the Mo2Sc2C3 (20-1) surface (C2/m) was studied in r2SCAN, where its WF equals 3.01 eV.